Calculations on MnKS2 (Pnma, orthorhombic) with r²SCANh yield a magnetic moment of 0.0 μB/atom.
With r²SCAN+U, we obtain for CoSbO4 (P-42_1m, tetragonal) a shear modulus of 106 GPa and a Young's modulus of 273 GPa.
With r2SCAN meta-GGA, we obtain for Ta7N9 (P321) a magnetic moment of 0.0 μB/atom.
With RPBE, we obtain for the Au2Ag (0001) surface (P-3m1, trigonal) (slab: large) an adsorption energy of O by RPBE of 2.60 eV, an adsorption energy of OH by RPBE of 1.44 eV and an adsorption energy of O less that of OH by RPBE of 1.16 eV.
Calculations on Cu31GdO48 (R3, rhombohedral) with r²SCAN+U yield a magnetic moment of 0.1 μB/atom.
Calculations on a V_Ni× center in PtNi2Hf (P4/mmm, tetragonal) (in the nickel-rich limit) with r2SCAN meta-GGA yield a formation energy of 1.6 eV.
Calculations on the (11-23) surface of Ag3ScSb2S6 (R-3) with r2SCAN meta-GGA yield a surface energy of 0.3 J/m2.
Calculations on a neutral Ag vacancy in KAgSe (P63/mmc) with r²SCAN+rVV10 yield a change of the net moment by a vacancy of 0.00 μB.
With r2SCAN meta-GGA, we obtain for the MoZr2CN (110) surface (P4/nmm, tetragonal) (slab: large) an adsorption energy of H by r2SCAN of -1.18 eV.
Calculations on the Ga8Pd3Y3 (001) surface (Immm, orthorhombic) with RPBE (remark: on (001), nearest to Ga and Y) yield a barrier to splitting gaseous H2 in RPBE of 0.27 eV, a barrier to splitting adsorbed H2 in RPBE of 0.35 eV and a transition-state energy for splitting H2 in RPBE of 0.27 eV.
With r2SCAN meta-GGA, we obtain for the Re2Zr (10-17) surface (R-3m, rhombohedral) a surface energy of 3.0 J/m2.
Calculations on Cs2CaSiTe4 (I-42m) with r²SCAN+rVV10 yield a magnetic moment of 0.0 μB/atom.
With r²SCAN+rVV10, we obtain for Sc3Ta3Os8Sn2 (Pm-3m) a formation energy of -0.4 eV/atom.
Calculations on Cs3K(TeO3)2 (P-3m1) with HSE06 hybrid DFT yield a calculated band gap of 4.6 eV.
Calculations on AuV3C2 (C2/m, monoclinic) with r2SCAN meta-GGA yield a magnetic moment of 0.0 μB/atom.
Calculations on LiCa7Te8F48 (R3m) with r²SCAN0 yield a volume of 18 Å³/atom.
Calculations on ThGeTe (I4/mmm, tetragonal) with r2SCAN meta-GGA yield a density of 8.71 g/cm³, a cohesive energy of 5.16 eV/atom and a states at Fermi level of 0.20 per eV per atom. Experiment gives ThGeTe (tetragonal) a density of 8.97 g/cm³ (powder, X-ray density).
With r²SCAN+rVV10, we obtain for the (10-10) surface of AcAt3 (P63/m) an ionization potential of 6.2 eV.
Calculations on YCsO2 (P6_3/mmc, hexagonal) with the study of doping limits (r²SCAN, against HSE06's band edges) yield a p-type doping limit above the valence-band top of 0.51 eV and a n-type doping limit below the conduction-band bottom of 0.98 eV.
With r²SCAN+rVV10, we obtain for BiBaSbTe (R3m, rhombohedral) a calculated band gap of 1.2 eV.
With r²SCAN+U+rVV10, we obtain for AlNi4Mg12Ca2LiO20 (C2/m, monoclinic) a formation energy of -2.7 eV/atom.
With HSE06 hybrid DFT, we obtain for CoNi2Bi3O8 (Pmc2_1, orthorhombic) a largest atomic moment of 2.80 μB, a magnetisation of 0.00 T and a lead of parallel spins over the best other order of -105 meV per magnetic atom.
With r²SCAN+rVV10, we obtain for the Bi5PtSr8 (301) surface (I-4, tetragonal) a surface energy of 0.6 J/m2.
Calculations on Ga5AgSe8 (P1, triclinic) with the study of doping limits (r²SCAN+rVV10, against HSE06's band edges) yield a p-type doping limit above the valence-band top of 0.38 eV, a n-type doping limit below the conduction-band bottom of 0.42 eV and a lower doping limit of 0.38 eV.